DFT results

Formula, Space group, Theory, Result
Nd3MnBi5, "P63/mcm, #193", r²SCAN+rVV10, energy of formation -0.74 eV per atom
CaAu3Zn2, "Cmcm, #63", r²SCAN, permittivity at 633 nm (ε1) -14; permittivity at 633 nm (ε2) 18
C14H15ClO2S, "P-1, #2", r²SCAN+rVV10 shifted to the HSE06 gap, onset of direct absorption at 1 per μm 4.47 eV; computed onset above band gap 0.14 eV; onset of direct absorption at 10 per μm 4.56 eV; direct absorption at 589 nm 0.00 per μm; efficiency of an ideal solar cell 0.5 μm thick by direct absorption 0.0 %
KNaSe3, "Cmc21, #36", r²SCAN+rVV10, energy above hull 21 meV/atom; cohesive energy 2.89 eV/atom; density 3.67 g/cm³